First-principles data

RPBE predicts that a Ce2AlGe6(001) slab (#12) has an adsorption energy of NH3 by RPBE of -0.07 eV.